Ti2O3F2 (space group No. 15), temperature: 300, carriers: holes, doping: 19 by r²SCAN's bands with HSE06's correction to the gap (without spin-orbit coupling) -> calculated band gap of the band structure used 4.21 eV